1. Hf4C2AsS(11-20) in P-6m2, #187, 6.7 Å film: optB88-vdW electron work function 3.98 eV
2. Ca2AgN(110) in Cmcm, #63, 10.4 Å film: HSE electron work function 2.49 eV
3. Sc3Se in I-4, (100) surface, 11.0 Å film: HISS electron work function 2.90 eV
4. ScAuZnAl, (110)-cut slab, about 9 Å thick, with Hg for the outermost Zn: rMS-RPBEl electron work function 4.08 eV
5. ordered WS1.5Te0.5, Ta_W (next to 5 S and 1 Te) in a sheet, 1 in 12: mBEEF (remark: doubtful) electron work function 6.06 eV
6. Co2P2O7 in C2/m, (110) surface, 10.0 Å film: GGA-PBEsol electron work function 5.59 eV
7. CaZnGe(10-10) in P-62m, #189, 6.0 Å film: HSE electron work function 3.08 eV
8. NbRuGe in P-6m2, (11-20) surface, 8.5 Å film: HSE electron work function 4.41 eV
9. ZrNbGa(100) in P4/nmm, #129, 5.7 Å film: r²SCAN electron work function 3.62 eV
10. Pt2AgZn2(100) in P4/mbm, #127, 11.0 Å film: r²SCAN+SOC (remark: doubtful: the k-mesh, or the interpolation on it, may be too coarse) electron work function 4.69 eV
11. Cs2TaBr6(110) in Fm-3m, #225, 3.8 Å film: SOGGA electron work function 3.52 eV
12. Ba4Sr4Ca5(101) in I4/m, #87, 5.5 Å film: GGA-PBEsol electron work function 2.43 eV
13. TiWCu, (100)-cut slab, about 8 Å thick (on the ordered crystal's own axes), with Pt for the outermost Cu: HSE12s electron work function 4.05 eV
14. La2AgSn2, (100)-cut slab, about 8 Å thick (on the ordered crystal's own axes), with Y for the outermost La: GGA-PBEsol electron work function 3.29 eV
15. BaNiSnGe2(100) in I4mm, #107, 4.6 Å film: r²SCAN electron work function 3.47 eV
16. CaZnGa3, (100)-cut slab, about 8 Å thick: r²SCAN electron work function 4.04 eV